Calculated properties

HSE06 (CP2K, on relaxed structures, arrangements: 3) gives the Si hop along Si²⁺–Si³⁺–O in model B of the SiO2/Si(110) interface (entry 9, d(Si–Si) = 2.30 Å, ∠Si–O–Si = 127°) a form. energy w.r.t. the atom in c-Si of 4.71 eV.